| Compound | Symmetry | Case | Functional | Remark | ⁹¹Zr isotropic hyperfine coupling constant [MHz] |
|---|---|---|---|---|---|
| monoclinic zirconium oxide | P21/c | Ta_Zr–O_i center, charge 0, spin 1/2, about C1 symmetry, nucleus: Zr with 7 O at 2.06 to 2.30 Å, 3.12 Å from the atom with the most spin | PBEsol on HSE06 geometries | this charge is never the stable one; the isotropic part is numerically unsure by about 3 MHz; the isotropic part lacks core polarization | 5.32 |